{"compound": "ordered Cd0.2Hg0.8S0.2Te0.8", "space_group": "#8", "method": "DFT (PBEsol)", "enthalpy of mixing ΔH_mix from the Imm2 end members Hg5STe4 and Cd5STe4 [meV/atom]": 9.557}